At the r²SCAN+rVV10 level, monoclinic Cs2SiS3 (C2/m) shows a ∂Eg/∂p of 35.8 meV/GPa, a theoretical band-gap deformation potential dE_g/d ln V of -0.68 eV, a theoretical derivative of the smallest direct gap with respect to ln V of -1.04 eV and a K of 18.9 GPa.

At the r²SCAN+rVV10 level, triclinic HgC12N6H8Br2 (P-1) shows a ∂Eg/∂p of -121 meV/GPa, a theoretical band-gap deformation potential dE_g/d ln V of 1.52 eV, a theoretical derivative of the smallest direct gap with respect to ln V of 1.50 eV and a K of 12.6 GPa.

According to r²SCAN+U, orthorhombic CrGa2SbO8 (Cmmm) has a ∂Eg/∂p of 11.0 meV/GPa, a theoretical band-gap deformation potential dE_g/d ln V of -2.39 eV, a theoretical derivative of the smallest direct gap with respect to ln V of -3.21 eV, a slope of ln(magnetic moment) vs. ln(volume) of 1.82 and a K of 216 GPa.

At the r²SCAN+U level, monoclinic WCrZn2O6 (P21/c) shows a ∂Eg/∂p of 6.2 meV/GPa, a theoretical band-gap deformation potential dE_g/d ln V of -1.36 eV, a theoretical derivative of the smallest direct gap with respect to ln V of -0.19 eV, a slope of ln(magnetic moment) vs. ln(volume) of 0.19 and a K of 217 GPa.

At the r2SCAN level, monoclinic RhZn2F8 (C2/m) shows a ∂Eg/∂p of -15.1 meV/GPa, a theoretical band-gap deformation potential dE_g/d ln V of 1.16 eV, a theoretical derivative of the smallest direct gap with respect to ln V of 1.16 eV, a slope of ln(magnetic moment) vs. ln(volume) of 0.09 and a K of 77.1 GPa.

According to r2SCAN, trigonal PtPdMnO6 (P-31c) has a ∂Eg/∂p of 15.7 meV/GPa, a theoretical band-gap deformation potential dE_g/d ln V of -3.41 eV, a theoretical derivative of the smallest direct gap with respect to ln V of -3.88 eV, a slope of ln(magnetic moment) vs. ln(volume) of 0.80 and a K of 217 GPa.

At the r2SCAN level, BiMg2VO6 (Cmcm) shows a ∂Eg/∂p of -4.2 meV/GPa, a theoretical band-gap deformation potential dE_g/d ln V of 0.35 eV, a theoretical derivative of the smallest direct gap with respect to ln V of 0.29 eV and a K of 82.9 GPa.

At the r²SCAN+rVV10 level, monoclinic C8H6AgN3O2 (P21/c) shows a ∂Eg/∂p of -43.2 meV/GPa, a theoretical band-gap deformation potential dE_g/d ln V of 0.66 eV, a theoretical derivative of the smallest direct gap with respect to ln V of 0.66 eV and a K of 15.4 GPa.